First-principles data

crystal	system	theory	remark	result
InGaZnO4 (amorphous, quench rate = 3 K/ps)	O atom (bonded to 2 In and 2 Zn; 2.79 Å from the defect) at an O vacancy holding two H (charge 0; as two H on metals; the missing O was bonded to 2 In and 2 Zn; nearest metals In at 2.0 Å, Zn at 2.0 Å, Zn at 2.2 Å, In at 2.7 Å and Ga at 3.3 Å)	r²SCAN	not checked against measurements; a learned potential made the glass; with the core hole its sign may differ	ΔEB(O 1s, initial state) with respect to the pristine-film O average 0.21 eV; ΔEB(O 1s, initial state) with respect to the same site in the defect-free cell 0.13 eV
amorphous In-Ga-Zn oxide (In:Ga:Zn = 2:3:1)	O atom (neighbours Ga at 1.86 Å (which has 4 O), Zn at 1.88 Å (4 O), In at 2.10 Å (6 O)), defect-free, quenched sample 8	r²SCAN	not checked against measurements; a learned potential made the glass	ΔEB(O 1s, initial state) with respect to the pristine-film O average -0.19 eV
amorphous oxide of Ga and Zn in the atomic ratio 2:1	O atom (bonded to 2 Ga and 1 Zn; 3.11 Å from the defect) at an O vacancy (charge 0; the missing O was bonded to 3 Ga; nearest metals Ga at 1.4 Å, Ga at 2.2 Å, Ga at 2.8 Å, Zn at 3.3 Å and Ga at 3.3 Å)	r²SCAN	not checked against measurements; a learned potential made the glass; with the core hole its sign may differ	ΔEB(O 1s, initial state) with respect to the pristine-film O average -0.31 eV; ΔEB(O 1s, initial state) with respect to the same site in the defect-free cell -0.02 eV
amorphous indium gallium zinc oxide with an atomic ratio of In:Ga:Zn = 1:4:1	O atom (bonded to 3 Ga; 3.34 Å from the defect) at interstitial H (charge +1; as a hydroxyl; nearest metals Ga at 2.3 Å, Ga at 2.4 Å, Ga at 2.7 Å, Ga at 3.0 Å and Ga at 3.0 Å)	r²SCAN	not checked against measurements; a learned potential made the glass; without the cell's charged background, about 0.2 eV higher per unit of positive charge; with the core hole its sign may differ	ΔEB(O 1s, initial state) with respect to the pristine-film O average 0.39 eV; ΔEB(O 1s, initial state) with respect to the same site in the defect-free cell 0.30 eV
amorphous oxide of In and Ga in the atomic ratio 1:5	O atom (bonded to 2 In and 2 Ga; 2.96 Å from the defect) at interstitial H (charge +1; as a hydroxyl; nearest metals Ga at 2.3 Å, In at 2.6 Å, Ga at 2.7 Å, In at 2.9 Å and In at 2.9 Å)	r²SCAN	not checked against measurements; a learned potential made the glass; without the cell's charged background, about 0.2 eV higher per unit of positive charge; with the core hole its sign may differ	ΔEB(O 1s, initial state) with respect to the pristine-film O average 0.67 eV; ΔEB(O 1s, initial state) with respect to the same site in the defect-free cell 0.18 eV
amorphous oxide of In and Ga in the atomic ratio 2:1	O atom (neighbours Ga at 1.84 Å (which has 4 O), Ga at 1.89 Å (4 O), In at 2.18 Å (5 O); 3.05 Å from the defect) at an O vacancy holding one H (charge -1; as H on metal; the missing O was bonded to 1 In and 2 Ga; nearest metals In at 1.5 Å, Ga at 2.1 Å, Ga at 2.1 Å, In at 3.2 Å and Ga at 3.4 Å)	r²SCAN	not checked against measurements; a learned potential made the glass; the structure isn't a minimum in HSE06; it may ionize in a larger cell; metals trap two of the electrons, and in HSE06 such forms are almost never as stable as charge +1; without the cell's charged background, about 0.2 eV higher per unit of positive charge; with the core hole its sign may differ	ΔEB(O 1s, initial state) with respect to the pristine-film O average 0.32 eV; ΔEB(O 1s, initial state) with respect to the same site in the defect-free cell -0.55 eV
amorphous oxide of Ga and Zn in the atomic ratio 1:2	O atom (bonded to 2 Ga and 2 Zn; 3.75 Å from the defect) at interstitial H (charge -1; as a hydroxyl; nearest metals Zn at 2.4 Å, Zn at 2.5 Å, Ga at 2.6 Å, Zn at 2.7 Å and Ga at 3.2 Å)	r²SCAN	not checked against measurements; a learned potential made the glass; the structure isn't a minimum in HSE06; metals trap two of the electrons, and in HSE06 such forms are almost never as stable as charge +1; includes a lasting rearrangement of the glass; without the cell's charged background, about 0.2 eV higher per unit of positive charge; with the core hole its sign may differ	ΔEB(O 1s, initial state) with respect to the pristine-film O average 0.43 eV; ΔEB(O 1s, initial state) with respect to the same site in the defect-free cell 0.31 eV
amorphous indium gallium zinc oxide with an atomic ratio of In:Ga:Zn = 3:2:1	O atom (neighbours Ga at 1.87 Å (which has 4 O), Zn at 1.91 Å (3 O), In at 2.18 Å (5 O), In at 2.48 Å (6 O); 2.47 Å from the defect) at an O vacancy (charge +2; the missing O was bonded to 2 In, 1 Ga and 1 Zn; nearest metals In at 2.3 Å, In at 2.3 Å, Ga at 2.3 Å, Zn at 2.4 Å and Ga at 3.6 Å)	r²SCAN	not checked against measurements; a learned potential made the glass; includes a lasting rearrangement of the glass; without the cell's charged background, about 0.2 eV higher per unit of positive charge; with the core hole its sign may differ	ΔEB(O 1s, initial state) with respect to the pristine-film O average 1.41 eV; ΔEB(O 1s, initial state) with respect to the same site in the defect-free cell 1.02 eV